Computed values

r2SCAN+rVV10 run on ordered W₀.₅Mo₀.₅Se₂ in Ama2 finished: ρ = 7.64 g/cc
r2SCAN+rVV10 run on yttrium scandium sulfide YScS₃ in Pnma finished: ρ = 3.63 g/cc, formation energy with respect to competing phases = 7 meV/atom, atomisation energy per atom = 5.88 eV per atom; vs experimental value: YScS3 (orthorhombic, Pna21): density 3.63 g/cm³ (single crystal, X-ray density)
r2SCAN+U run on NiMnAl4O9 in Cc finished: ρ = 4.59 g/cc, formation energy with respect to competing phases = 38 meV/atom
r2SCAN meta-GGA run on tantalum gold nitride Ta₆Au₃N₂ in P6₃/mcm finished: ρ = 16.70 g/cc, formation energy with respect to competing phases = 118 meV/atom, atomisation energy per atom = 6.64 eV per atom, electronic density of states at the Fermi level N(EF) = 0.36 per eV per atom
HSE06 hybrid DFT run on gadolinium hafnium tantalum oxide GdHfTaO₆ in Pna2₁ finished: ρ = 8.90 g/cc, formation energy with respect to competing phases = 11 meV/atom
r2SCAN+U run on K3MoO5 in P21/c finished: ρ = 2.87 g/cc, formation energy with respect to competing phases = 91 meV/atom
r2SCANh run on DyZnAsO in R-3m finished: ρ = 7.67 g/cc, formation energy with respect to competing phases = 14 meV/atom
r2SCAN meta-GGA run on BaLa₂₂OTe₄₇Th in P1 finished: ρ = 6.63 g/cc, formation energy with respect to competing phases = 47 meV/atom, atomisation energy per atom = 4.46 eV per atom
vdW-DF3-opt2 run on Br₇Ta₃Te in P3m1 finished: ρ = 6.90 g/cc, formation energy with respect to competing phases = -10 meV/atom
r2SCAN meta-GGA run on copper titanium oxide Cu₂Ti₂O₅ in P1̄ finished: ρ = 3.56 g/cc, formation energy with respect to competing phases = 98 meV/atom, atomisation energy per atom = 5.77 eV per atom
r2SCAN meta-GGA run on copper palladium vanadium oxide CuPdVO₆ in P2₁2₁2 finished: ρ = 5.87 g/cc, atomisation energy per atom = 4.51 eV per atom, electronic density of states at the Fermi level N(EF) = 0.168 per eV per atom
r2SCAN meta-GGA run on strontium dioxide (SrO₂) in I4/mmm finished: ρ = 4.76 g/cc, atomisation energy per atom = 4.58 eV per atom; vs experimental value: density 4.71 g/cm³ (tetragonal, X-ray density)
r2SCAN+rVV10 run on Ta₄PdPb intermetallic in P4/nmm finished: ρ = 14.81 g/cc, formation energy with respect to competing phases = 109 meV/atom, atomisation energy per atom = 6.79 eV per atom, electronic density of states at the Fermi level N(EF) = 0.72 per eV per atom
r2SCAN meta-GGA run on Sc2GeSe in P4/nmm finished: ρ = 4.80 g/cc, formation energy with respect to competing phases = 62 meV/atom, atomisation energy per atom = 4.98 eV per atom, electronic density of states at the Fermi level N(EF) = 0.26 per eV per atom
r2SCAN meta-GGA run on lithium silver oxide LiAg₃O₄ in P2/m finished: ρ = 6.36 g/cc, formation energy with respect to competing phases = 15 meV/atom, atomisation energy per atom = 3.21 eV per atom, electronic density of states at the Fermi level N(EF) = 0.33 per eV per atom
r2SCAN meta-GGA run on ScCoSi in P-62m finished: ρ = 4.93 g/cc, formation energy with respect to competing phases = 85 meV/atom, electronic density of states at the Fermi level N(EF) = 0.29 per eV per atom